First-principles data

formula, case, method, remark, result
a-SiO2 functionalized with OH at 4.1 groups/nm², "Si atom (in ClH2OSi; bonded to H, O and Cl, and to O of the surface) of the adsorbed product of the step O-SiHCl2* + H2O → O-SiHCl(OH)* + HCl (earlier: SiHCl3 binds at O-H and loses Cl as HCl), coverage 0.69 per nm²", HSE06 ΔSCF on r2SCAN+rVV10 geometries, "its lab check passed, but had no case like this; one small patch, and a learned potential made the glass; the surface is metastable, as it has a lower form; the product may have lower forms", "core-level Si 2p3/2 binding energy (from the vacuum level of the adsorbate-free surface, calibrated to one measured line) 108.60 eV; core-level Si 2p3/2 binding-energy shift (relative to the substrate's own line) -0.31 eV"
"clean NiSi(010) (Pnma setting, b the shortest axis)", "surface Si atom (bonded to 4 Ni and Si, and to F of the adsorbate; 0.1 Å above the adsorbate-free surface's top heavy atom; one of 2 alike) beside reacted octafluorocyclobutane (split into C4F6 (with no bond to the surface) and 2 × F (on Si)), coverage 0.89 per nm²", PBEsol ΔSCF on r2SCAN+rVV10 geometries, "its lab check passed, but had no case like this; the thin slab distorts; the surface is metastable, as it has a lower form; other products may be lower", "core-level Si 2p3/2 binding energy (from the Fermi level, calibrated to one measured line) 100.17 eV; core-level Si 2p3/2 binding-energy shift (relative to the substrate's own line) 0.40 eV"
bare Si(100) in the p(2×2) buckled-dimer reconstruction, "surface Si atom (bonded to 3 Si, and to O of the adsorbate; 0.5 Å below the adsorbate-free surface's top heavy atom) beside intact adsorbed H2O, coverage 0.85 per nm²", r2SCAN ΔSCF on r2SCAN+rVV10 geometries, -, "core-level Si 2p3/2 binding energy (from the vacuum level of the adsorbate-free surface, calibrated to one measured line) 105.22 eV; core-level Si 2p3/2 binding-energy shift (relative to the substrate's own line) 0.98 eV; initial-state part of the Si 2p3/2 shift (relative to the substrate's own line) 0.85 eV; final-state (screening) part of the Si 2p3/2 shift (relative to the substrate's own line) 0.13 eV"
a-InGaZnO4 functionalized with OH at 6.9 groups/nm², "Si atom (in Cl4HOSi2; bonded to 3 Cl and Si) of the adsorbed product of the step O-Si(SiCl3)Cl2* + H2O → O-Si(SiCl3)Cl(OH)* + HCl (earlier: Si2Cl6 binds at O-H and loses Cl as HCl; SiCl3 = trichlorosilyl), coverage 0.86 per nm²", r2SCAN ΔSCF on r2SCAN+rVV10 geometries, "its lab check passed, but had no case like this; one small patch, and a learned potential made the glass; the surface is metastable, as it has a lower form; the product may have lower forms", "core-level Si 2p3/2 binding energy (from the vacuum level of the adsorbate-free surface, calibrated to one measured line) 107.78 eV"
"(100) surface of Si0.5Ge0.5 with each dimer capped by OH at silicon and H at germanium, the groups alternating sides along the row", "surface Si atom (bonded to O and 2 Ge, and to O of the adsorbate; 1.2 Å below the adsorbate-free surface's top heavy atom) beside reacted O3 (split into 3 × O (on Si)), coverage 0.82 per nm²", HSE06 ΔSCF on r2SCAN+rVV10 geometries, one random arrangement of the alloy; other products may be lower, "core-level Si 2p3/2 binding energy (from the vacuum level of the adsorbate-free surface, calibrated to one measured line) 105.40 eV; core-level Si 2p3/2 binding-energy shift (relative to the substrate's own line) 1.66 eV"
"bare CoSi2(111), ending in a Si-Co-Si trilayer", "surface Si atom (bonded to 3 Co and 2 Si, and to Ta of the adsorbate; 0.1 Å above the adsorbate-free surface's top heavy atom) beside reacted Ta(NMe2)5 (split into C8H24N4Ta (on Co and Si) and C2H6N (on Si)), coverage 0.91 per nm²", r2SCAN ΔSCF on r2SCAN+rVV10 geometries, "its lab check passed, but had no case like this; other products may be lower", "core-level Si 2p3/2 binding energy (from the Fermi level, calibrated to one measured line) 98.71 eV; core-level Si 2p3/2 binding-energy shift (relative to the substrate's own line) -0.67 eV; initial-state part of the Si 2p3/2 shift (relative to the substrate's own line) -0.44 eV; final-state (screening) part of the Si 2p3/2 shift (relative to the substrate's own line) -0.23 eV"
gaseous tetramethoxysilane (Si(OMe)4), "Si atom (bonded to 4 O), isolated molecule", r2SCAN ΔSCF on r2SCAN+rVV10 geometries, -, "core-level Si 2p3/2 binding energy (from the vacuum level, calibrated to one measured line) 107.75 eV; core-level Si 2p3/2 binding-energy shift (relative to Si bonded to 4 H in gaseous SiH4) 0.65 eV; initial-state part of the Si 2p3/2 shift (relative to Si bonded to 4 H in gaseous SiH4) 0.71 eV; final-state (screening) part of the Si 2p3/2 shift (relative to Si bonded to 4 H in gaseous SiH4) -0.06 eV"
β-Si3N4(0001) surface with 6.0 NH2 and 6.0 NH groups per nm², "Si atom (in H4NSi; bonded to 2 H and N, and to N of the surface) of the adsorbed product of the step N-SiH2I* + NH3 → N-SiH2(NH2)* + HI (earlier: SiH2I2 binds at N-H and loses I as HI), coverage 0.67 per nm²", PBEsol ΔSCF on r2SCAN+rVV10 geometries, "its lab check passed, but had no case like this; the product may have lower forms", "core-level Si 2p3/2 binding energy (from the vacuum level of the adsorbate-free surface, calibrated to one measured line) 105.29 eV; core-level Si 2p3/2 binding-energy shift (relative to the substrate's own line) 0.74 eV"
pristine C54 TiSi2(001), "surface Si atom (bonded to 4 Ti and Si, and to Al of the adsorbate; level with the adsorbate-free surface's top heavy atom) beside intact adsorbed AlEt3, coverage 0.64 per nm²", r2SCAN ΔSCF on r2SCAN+rVV10 geometries, "its lab check passed, but had no case like this; the thin slab distorts; the surface is metastable, as it has a lower form", "core-level Si 2p3/2 binding energy (from the Fermi level, calibrated to one measured line) 98.97 eV; core-level Si 2p3/2 binding-energy shift (relative to the substrate's own line) 0.00 eV; initial-state part of the Si 2p3/2 shift (relative to the substrate's own line) 0.12 eV; final-state (screening) part of the Si 2p3/2 shift (relative to the substrate's own line) -0.12 eV"
"Ru(0001), with a quarter layer of O in hcp hollows (2×2)", "Si atom (in C2H6NSi; bonded to N, and to 3 Ru of the surface) of reacted SiH3(NMe2) (split into C2H7NSi (on Ru) and 2 × H (on Ru)), coverage 0.99 per nm²", PBEsol ΔSCF on r2SCAN+rVV10 geometries, "its lab check passed, but had no case like this; other products may be lower", "core-level Si 2p3/2 binding energy (from the Fermi level, calibrated to one measured line) 99.87 eV"
bare α-Al2O3 (0001) substrate, "Si atom (in C4H12NSi; bonded to 2 H and N, and to O of the surface) of reacted SiH3(NEt2) (split into C4H12NSi (on Al and O) and H (on Al)), coverage 0.73 per nm²", r2SCAN ΔSCF on r2SCAN+rVV10 geometries, "its lab check passed, but had no case like this; other products may be lower", "core-level Si 2p3/2 binding energy (from the vacuum level of the adsorbate-free surface, calibrated to one measured line) 106.96 eV"
"amorphous Si2N2O with 1.7 NH2, 3.4 OH and 3.4 NH per nm²", surface Si atom (bonded to 3 O and N; 1.8 Å below the surface's top heavy atom), HSE06 ΔSCF on r2SCAN+rVV10 geometries, "its lab check passed, but had no case like this; one small patch, and a learned potential made the glass; the surface is metastable, as it has a lower form", "core-level Si 2p3/2 binding energy (from the vacuum level, calibrated to one measured line) 107.33 eV; core-level Si 2p3/2 binding-energy shift (relative to the substrate's own line) 0.63 eV"